Calculated properties

Fe47CuGe16 (I4/mmm, #139); r2SCAN; net magnetization 1.92 μB per atom
Ba2CuS3 (Immm, #71); r2SCAN; net magnetization 0.00 μB per atom
HfVB4 (P6/mmm, #191); PBEsol; net magnetization 0.00 μB per atom
Ni5Si2 (Cccm, #66); PBEsol; net magnetization 0.00 μB per atom
Nd2Mo3O12 (C2/c, #15); r2SCAN (remark: 4f moments left out); net magnetization 0.00 μB per atom
Cs2RbSbCl6 (Fm-3m, #225); r2SCAN+rVV10; net magnetization 0.00 μB per atom
Zr2N2Te (P63/mmc, #194); r2SCAN; net magnetization 0.00 μB per atom
LaThCo4 (R3m, #160); r2SCAN; net magnetization 0.00 μB per atom
YNi4Si (Cmmm); r2SCAN; net magnetization 0.00 μB per atom
RuNb15N20 (Cm, #8); r2SCAN; net magnetization 0.00 μB per atom
HfCd7Sb16 (I222, #23); r2SCAN+rVV10; net magnetization 0.00 μB per atom
Co7O2(AsO6)(AsO4) (Imma); r2SCAN+U; net magnetization 0.00 μB per atom
Ba4Ta2O9 (P-6, #174); HSE06; net magnetization 0.00 μB per atom
double perovskite Sr2YSbO6; r2SCAN; net magnetization 0.00 μB per atom
SmAl3(BO3)4 (R32); r2SCAN (remark: 4f moments left out); net magnetization 0.00 μB per atom
Ti16C8BiAs7 (P-6m2, #187); r2SCAN; net magnetization 0.00 μB per atom
Si2Se (Cmcm, #63); r2SCANh; net magnetization 0.00 μB per atom
NaNi2Se2 (P-3m1); r2SCAN (remark: the magnetic order is undecided); net magnetization 0.00 μB per atom
Ag2MgSnTe4 (I-4, #82); r2SCAN+rVV10; net magnetization 0.00 μB per atom
TcGa31Sb8As24 (R3m, #160); r2SCANh; net magnetization 0.00 μB per atom
Ni2TaAl (Fm-3m, #225); r2SCAN; net magnetization 0.00 μB per atom
TiMo2AlC2 MAX phase; PBEsol; net magnetization 0.00 μB per atom
ZrBi2 (Pnnm, #58); r2SCAN; net magnetization 0.00 μB per atom
ZrP2S7 (Fddd); r2SCAN+rVV10; net magnetization 0.00 μB per atom